DFT results

LDA gives Ni2PtCoSi4 (space group Amm2, No. 38) (Amm2 order with 50% unlike pairs) (remark: doubtful: it includes the strain energy of another functional's geometry) an energy relative to the I4mm order with 100% unlike pairs of -19.98 meV/atom.